Simulation summary

r2SCAN gives interstitial F in monoclinic HfO2 in P21/c (net spin 1 μB at charge 0 and 0 μB at charge -1, in a metastable form at charge 0) (remark: from an extrapolated curve; such values missed their lab check) a relaxation energy in charge state 0, from the equilibrium geometry of charge state -1 of 1.20 eV and an electron–phonon coupling strength (Huang–Rhys factor) in charge state 0, from the geometry of charge state -1 of 36.
DD-r²SCAN gives a substitutional Bi impurity at the Si site (BiSi) in β-Si₃N₄ in P6₃/m, no. 176 (N↑ − N↓ equivalent to 0 μB at q = -1 and 1 μB at q = -2) (remark: it has rearranged away from the named sites; such values missed their lab check) a relaxation energy in charge state -1, from the equilibrium geometry of charge state -2 of 1.09 eV, an electron–phonon coupling strength (Huang–Rhys factor) in charge state -1, from the geometry of charge state -2 of 31, an energy of the effective phonon mode at charge -1, 1D configuration coordinate for the -1/-2 transition of 30 meV, a relaxation energy in charge state -2, from the equilibrium geometry of charge state -1 of 1.07 eV, an electron–phonon coupling strength (Huang–Rhys factor) in charge state -2, from the geometry of charge state -1 of 35 and an energy of the effective phonon mode at charge -2, 1D configuration coordinate for the -1/-2 transition of 26 meV.
r2SCAN gives a Si self-interstitial (Siᵢ) in α-quartz SiO₂ (N↑ − N↓ equivalent to 1 μB at q = +3 and 0 μB at q = +2) (remark: one charge is never the lowest (negative U); an unsure charge correction; such values missed their lab check) a relaxation energy in charge state +3, from the equilibrium geometry of charge state +2 of 1.80 eV, an electron–phonon coupling strength (Huang–Rhys factor) in charge state +3, from the geometry of charge state +2 of 43, an energy of the effective phonon mode at charge +3, 1D configuration coordinate for the +3/+2 transition of 36 meV, a relaxation energy in charge state +2, from the equilibrium geometry of charge state +3 of 1.71 eV, an electron–phonon coupling strength (Huang–Rhys factor) in charge state +2, from the geometry of charge state +3 of 52 and an energy of the effective phonon mode at charge +2, 1D configuration coordinate for the +3/+2 transition of 28 meV.
r2SCAN gives a defect pair of a substitutional P impurity at the Si site and the H interstitial (P_Si–Hᵢ) in 4H-SiC in P6₃mc, no. 186 (at the h site of Si, total magnetic moment 1 μ_B for q = +1 and 0 μ_B for q = 0, metastable configuration for q = +1) (remark: one charge is never the lowest (negative U); such values missed their lab check) a relaxation energy in charge state +1, from the equilibrium geometry of charge state 0 of 0.60 eV, an electron–phonon coupling strength (Huang–Rhys factor) in charge state +1, from the geometry of charge state 0 of 9.8, an energy of the effective phonon mode at charge +1, 1D configuration coordinate for the +1/0 transition of 56 meV, a relaxation energy in charge state 0, from the equilibrium geometry of charge state +1 of 0.72 eV, an electron–phonon coupling strength (Huang–Rhys factor) in charge state 0, from the geometry of charge state +1 of 9.8 and an energy of the effective phonon mode at charge 0, 1D configuration coordinate for the +1/0 transition of 70 meV.
DD-r²SCAN gives Fe on a lattice site (FeSi) in Si (N↑ − N↓ equivalent to 4 μB at q = 0 and 5 μB at q = -1) (remark: the spin is unsure; such values missed their lab check) a relaxation energy in charge state 0, from the equilibrium geometry of charge state -1 of 0.08 eV, an electron–phonon coupling strength (Huang–Rhys factor) in charge state 0, from the geometry of charge state -1 of 3.9, an energy of the effective phonon mode at charge 0, 1D configuration coordinate for the 0/-1 transition of 20 meV, a relaxation energy in charge state -1, from the equilibrium geometry of charge state 0 of 0.09 eV, an electron–phonon coupling strength (Huang–Rhys factor) in charge state -1, from the geometry of charge state 0 of 4.2 and an energy of the effective phonon mode at charge -1, 1D configuration coordinate for the 0/-1 transition of 20 meV.
r2SCAN predicts that interstitial W in wurtzite GaN in P63mc (net spin 1 μB at charge +1 and 0 μB at charge 0) (remark: the same atoms are lower as another defect; such values missed their lab check) has a relaxation energy in charge state +1, from the equilibrium geometry of charge state 0 of 0.52 eV, an electron–phonon coupling strength (Huang–Rhys factor) in charge state +1, from the geometry of charge state 0 of 18, an energy of the effective phonon mode at charge +1, 1D configuration coordinate for the +1/0 transition of 23 meV, a relaxation energy in charge state 0, from the equilibrium geometry of charge state +1 of 0.53 eV, an electron–phonon coupling strength (Huang–Rhys factor) in charge state 0, from the geometry of charge state +1 of 18 and an energy of the effective phonon mode at charge 0, 1D configuration coordinate for the +1/0 transition of 23 meV.